Compound & Space group & Method & Remark & Result \\
\hline
ScCaSb & I4/mmm & DFT-PBEsol & without LO-TO splitting & top zone-centre optical mode 238 1/cm \\
CdLi$_{2}$SiTe$_{4}$ & I$\bar{4}$2m & DFT (LDA) & - & cell volume per atom 28.5 Å^3/atom \\